Q: What does DFT-PBEsol give for FePtPd2 [#156] (spins up-up-down-down)?
A: The density of electronic states g(E) within roughly 0.4 eV on either side of the Fermi level is 1.123 states/eV per atom, the largest single-site spin moment (m_max) is 2.840 μB and the total energy with respect to the ferromagnetically initialised state is 166.8 meV per Fe atom.

Q: What does DFT-PBEsol give for ZrTiIr4Cu2 [#123] (-1% biaxial strain in the (100) plane)?
A: The density of electronic states g(E) within roughly 0.4 eV on either side of the Fermi level is 0.710 states/eV per atom, the ΔE vs. the undeformed cell is 3.448 meV per atom and the mean in-plane normal stress in the tension-positive convention is -3.646 GPa.